Computed values

According to r²SCAN on HSE06 geometries, a boron-for-silicon substitution paired with the hydrogen interstitial in sinoite (Si2N2O) (charge -1, spin 1/2, about C1 symmetry, nucleus: Si with 1 O at 1.64 Å and 3 N at 1.71 to 1.74 Å, 2.82 Å from the atom with the most spin) (remark: this charge is never the stable one) has a spin density integrated over the atom's Voronoi cell of -0.001 electrons.
At the DD-PBE0 on HSE06 geometries level, Cu on Si's site in diamond cubic Si (Fd-3m) (charge -2, spin 1/2, about Cs symmetry, nucleus: Si with 4 Si at 2.36 to 2.37 Å, 3.94 Å from the atom with the most spin, mean of 2 alike) shows a spin density integrated over the atom's Voronoi cell of 0.027 electrons.
At the HSE level, a carbon-for-oxygen substitution in ordered Hf0.5Zr0.5O2 (Pc) (polar orthorhombic phase, Hf and Zr in alternate (001) planes, charge -1, spin 1/2, on the O site with 2 Hf and 2 Zr at a mean 2.19 Å, about C1 symmetry, nucleus: Hf with 7 O at 2.04 to 2.25 Å, 4.23 Å from the atom with the most spin) (remark: this charge is never the stable one) shows a spin density integrated over the atom's Voronoi cell of 0.004 electrons and an atomic d spin population ρd (PAW sphere) of 0.004 electrons.
At the r²SCAN on HSE06 geometries level, N on O's site in monoclinic HfO2 (P21/c) (charge 0, spin 1/2, on the O site with 3 Hf at a mean 2.08 Å, about C1 symmetry, nucleus: Hf with 6 O at 2.04 to 2.23 Å and 1 N at 2.10 Å, 2.1 Å from the atom with the most spin) (remark: this charge is never the stable one) shows a spin density integrated over the atom's Voronoi cell of -0.004 electrons.
According to DD-PBE0 on HSE06 geometries, Fe on Si's site in 4H-SiC (P63mc) (4H polytype, charge 0, spin 2, on the hexagonal site of Si, about Cs symmetry, nucleus: Si with 4 C at 1.87 to 1.89 Å, 3.1 Å from the atom with the most spin, mean of 4 alike) has a spin density integrated over the atom's Voronoi cell of 0.022 electrons.
At the r²SCAN on HSE06 geometries level, a fluorine-for-oxygen substitution paired with a vacant tin site in tetragonal rutile SnO2 (charge -2, spin 1/2, about C1 symmetry, nucleus: F with 2 Sn at 2.05 to 2.07 Å, part of the defect, 4.54 Å from the atom with the most spin) shows a spin density integrated over the atom's Voronoi cell of 0.000 electrons.
At the PBEsol on HSE06 geometries level, a tin-for-silicon substitution paired with the hydrogen interstitial in alpha-quartz SiO2 (charge 0, spin 1/2, about C1 symmetry, nucleus: Sn with 3 O at 1.94 to 2.01 Å, part of the defect and with the most spin) shows a spin density integrated over the atom's Voronoi cell of 0.448 electrons.
At the PBEsol on HSE06 geometries level, a hafnium-for-silicon substitution in β-Si3N4 (charge -1, spin 1/2, about Cs symmetry, nucleus: Si with 4 N at 1.67 to 1.74 Å, 3.24 Å from the atom with the most spin) shows a spin density integrated over the atom's Voronoi cell of 0.004 electrons.
At the HSE level, an iron-for-gallium substitution paired with a vacant nitrogen site in wurtzite GaN (P6_3mc) (charge +2, spin 2, about Cs symmetry, nucleus: Fe with 3 N at 1.93 Å, part of the defect and with the most spin) shows a spin density integrated over the atom's Voronoi cell of 3.753 electrons, a s-orbital spin population in the atom's PAW sphere of 0.018 electrons, a PAW-sphere p spin population of the atom of 0.064 electrons and an atomic d spin population ρd (PAW sphere) of 3.653 electrons.
At the PBEsol on HSE06 geometries level, a monovacancy in diamond-cubic Ge (Fd-3m) (at the measured lattice, charge -1, spin 1/2, about Cs symmetry, nucleus: Ge with 4 Ge at 2.45 to 2.47 Å, 4.2 Å from the atom with the most spin, mean of 2 alike) (remark: probably depends on the cell's size; sensitive to the k-mesh) shows a spin density integrated over the atom's Voronoi cell of 0.030 electrons.
At the HSE level, a nitrogen-for-oxygen substitution paired with a zinc self-interstitial in wurtzite ZnO (P6_3mc) (charge +2, spin 1/2, about C1 symmetry, nucleus: Zn with 4 O at 1.92 to 2.26 Å, 1 N at 2.11 Å and 5 Zn at 2.48 to 2.65 Å, part of the defect, 2.11 Å from the atom with the most spin) shows a spin density integrated over the atom's Voronoi cell of 0.001 electrons, a s-orbital spin population in the atom's PAW sphere of -0.005 electrons, a PAW-sphere p spin population of the atom of -0.004 electrons and an atomic d spin population ρd (PAW sphere) of 0.008 electrons.
At the DD-PBE0 on HSE06 geometries level, a phosphorus self-interstitial in zinc-blende InP (F-43m) (charge 0, spin 1/2, about Cs symmetry, nucleus: P with 4 In at 2.52 to 2.56 Å, 4.16 Å from the atom with the most spin, mean of 2 alike) shows a spin density integrated over the atom's Voronoi cell of 0.011 electrons.